RbKAg2Te2 (space group P-3m1) by PET-MAD-S 1.6 (machine-learned potential) => formation energy per atom -0.80 eV per atom
TlYbF<sub>3</sub> (space group Pm-3m) by r²SCAN+rVV10 => effective mass of electrons 0.44 m_e
Sr2HfMoO6 (space group Fm-3m) by PBEsol+SOC => average DOS within approximately ±0.2 eV of the Fermi level 0.419 states/eV per atom
RuIr (space group P-3m1) by WC => average band velocity magnitude at E<sub>F</sub> 5.151 10⁵ m/s